Cd₂S₂SeZn [I4̄m2, No. 119], +0.5% biaxial strain in the (001) plane by PBE0@PBE -> calculated min. direct gap 2.728 eV
GeS₄Sn, isolated sheet by HSEsol -> calculated min. direct gap 1.900 eV
BN₆Sc₅ [R32, No. 155] by r2SCAN meta-GGA -> calculated min. direct gap 2.452 eV
NaS₂Y [R3̄m, No. 166] by revPBE -> calculated min. direct gap 3.167 eV
In₃O₆Y [R3, No. 146], on the lattice of BiIn3O6 by HSE06@PBE -> calculated min. direct gap 3.308 eV
H4MgZnO4 [C2/m], on the lattice of H4MgCdO4 by DFT-LDA -> calculated min. direct gap 2.746 eV
4H-SZn, +1.5% biaxial strain in the (0001) plane by r2SCANh -> calculated min. direct gap 3.390 eV; vs measured: unstrained SZn (4H, P63mc): band gap = 3.85 eV
Pb2HfTiO6 [P4mm] by HSE06 hybrid DFT -> calculated min. direct gap 4.014 eV